Simulation summary

Mg₂₂Nd₆Zr (R3m, No. 160), spin-paired calculation by r2SCAN meta-GGA => formation energy from the elements -0.07 eV atom⁻¹
Li₃LuN₂ (Ia-3, No. 206) by r2SCAN meta-GGA => formation energy from the elements -1.00 eV atom⁻¹
HfOs (Cmcm, No. 63) by r2SCAN meta-GGA => formation energy from the elements -0.29 eV atom⁻¹ [measured: HfOs (Pm-3m): formation enthalpy -93.4 kJ/mol]
Sc2AgGa (Fm-3m) by r2SCAN meta-GGA => formation energy from the elements -0.49 eV atom⁻¹
BaP₂Si (C2/c, No. 15) by r2SCANh => formation energy from the elements -0.85 eV atom⁻¹
pyrochlore Dy₂O₇Pd₂ by r2SCAN meta-GGA => formation energy from the elements -2.17 eV atom⁻¹
AlLiMg₂S₄ (Pmn2₁, No. 31) by r2SCAN meta-GGA => formation energy from the elements -1.56 eV atom⁻¹
Y2GaAlS6 (R3m) by HSE06+D3 => formation energy from the elements -1.63 eV atom⁻¹
Co₃Zn₂ (P4₁2₁2, No. 92) by r2SCAN meta-GGA => formation energy from the elements 0.00 eV atom⁻¹
Al2SbAs (Pmn21) by r2SCAN+rVV10 => formation energy from the elements -0.39 eV atom⁻¹
Al₅LiS₈ (F-43m, No. 216), spin-paired calculation by r2SCAN+rVV10 => formation energy from the elements -1.33 eV atom⁻¹
AlGaLi₂S₅Zn (C222, No. 21) by r2SCAN+rVV10 => formation energy from the elements -1.25 eV atom⁻¹